Calculated properties

HSEsol run on Bi₁₁In₂₀Se₄₈Tl in F222, No. 22 finished: volume = 28.0 Å³/atom
DFT (r2SCAN) run on Fe₃GeSn in R3̄m, No. 166 finished: volume = 15.3 Å³/atom